First-principles data

(2×2) adatom and rest-atom reconstruction of bare Si(111), Si atom (bonded to 3 C and N) of intact adsorbed SiMe3(NMe2), θ = 0.65 nm⁻² | PBEsol ΔSCF on r2SCAN+rVV10 geometries (remark: its lab check passed, but had no case like this; the real surface's full reconstruction is left out) | Si 2p3/2 binding energy (referenced to the vacuum level of the adsorbate-free surface, calibrated to one measured line): 106.76 eV | EB(Si 2p3/2) − EB(substrate Si 2p3/2): 2.53 eV
β-Si3N4 (0001) surface without adsorbates, surface Si atom (bonded to 3 N, and to C of the adsorbate; 0.2 Å below the adsorbate-free surface's top heavy atom) beside reacted SiH(NMe2)3 (split into C6H18N3Si (on N and Si) and H (on N)), θ = 0.67 nm⁻² | HSE06 ΔSCF on r2SCAN+rVV10 geometries (remark: its lab check passed, but had no case like this; the surface is metastable, as it has a lower form; other products may be lower) | Si 2p3/2 binding energy (referenced to the vacuum level of the adsorbate-free surface, calibrated to one measured line): 105.98 eV | EB(Si 2p3/2) − EB(substrate Si 2p3/2): -0.83 eV
α-cristobalite SiO2(101) surface with 4.9 single silanol groups per nm², Si atom (in C4H13N2OSi; bonded to O and 2 N, and to O of the surface) of the adsorbed product of the step O-SiH(NMe2)2* + H2O2 → O-Si(NMe2)2(OH)* + H2O (earlier: SiH(NMe2)3 binds at O-H and loses NMe2 as HNMe2), θ = 0.61 nm⁻² | HSE06 ΔSCF on r2SCAN+rVV10 geometries (remark: its lab check passed, but had no case like this; the product may have lower forms) | Si 2p3/2 binding energy (referenced to the vacuum level of the adsorbate-free surface, calibrated to one measured line): 107.82 eV | EB(Si 2p3/2) − EB(substrate Si 2p3/2): -0.87 eV
bare CoSi2(111), ending in a Si-Co-Si trilayer, surface Si atom (bonded to 3 Co and 3 Si, and to Cl and Mo of the adsorbate; 0.1 Å below the adsorbate-free surface's top heavy atom) beside intact adsorbed MoOCl4, coverage 0.91 per nm² | r2SCAN ΔSCF on r2SCAN+rVV10 geometries (remark: its lab check passed, but had no case like this; partly dissociated, with a bond stretched by over 18%; at best metastable, as a reacted form is lower) | Si 2p3/2 BE (vs. EF, one-point calibration to experiment): 99.34 eV | EB(Si 2p3/2) − EB(substrate Si 2p3/2): -0.05 eV | initial-state contribution to the Si 2p3/2 core-level shift relative to the substrate peak: 0.05 eV | final-state (screening) contribution to the Si 2p3/2 binding energy shift from the substrate line: -0.10 eV
Cl:Si0.5Ge0.5(100)-(2×1) with both atoms of every dimer singly Cl-terminated, surface Si atom (bonded to Si and 2 Ge, and to C of the adsorbate; 2.0 Å below the adsorbate-free surface's top heavy atom) beside reacted AlMe3 (split into C2H6AlCl (with Cl from the slab, on Cl) and CH3 (on Si)), θ = 0.82 nm⁻² | HSE06 ΔSCF on r2SCAN+rVV10 geometries (remark: its lab check passed, but had no case like this; one random arrangement of the alloy; other products may be lower) | Si 2p3/2 binding energy (referenced to the vacuum level of the adsorbate-free surface, calibrated to one measured line): 105.52 eV | EB(Si 2p3/2) − EB(substrate Si 2p3/2): 0.08 eV
bare C54-TiSi2(001), surface Si atom (bonded to Si and 4 Ti, and to Ti of the adsorbate; level with the adsorbate-free surface's top heavy atom) beside reacted Ti(NEtMe)4 (split into C9H24N3Ti (on Si and Ti) and C3H8N (on Ti)), coverage 0.64 per nm² | RPBE ΔSCF on r2SCAN+rVV10 geometries (remark: its lab check passed, but had no case like this; the thin slab distorts; the surface is metastable, as it has a lower form; other products may be lower) | Si 2p3/2 BE (vs. EF, one-point calibration to experiment): 98.79 eV | EB(Si 2p3/2) − EB(substrate Si 2p3/2): -0.29 eV